Calculated properties

1. WIr in No. 123: DFT-PBEsol bulk resistivity × MFP, basal plane 7.331 10⁻¹⁶ Ω m², ρλ along the c-axis 9.668 10⁻¹⁶ Ω m²